Simulation summary

r²SCAN run on melt-quenched amorphous InGaZnO4 (quench rate 270 K/ps), Ga atom (bonded to 4 O at 1.82 to 1.89 Å), no defects, quench #7 (remark: such values missed their lab check; a learned potential made the glass) finished: quadrupole coupling C_Q of ⁷¹Ga = -16.9 MHz, field-gradient asymmetry η = 0.62